First-principles data

[DFT-PBEsol] Al2WO6 (space group P-31m) (remark: without LO-TO splitting): top zone-centre optical mode = 860 1/cm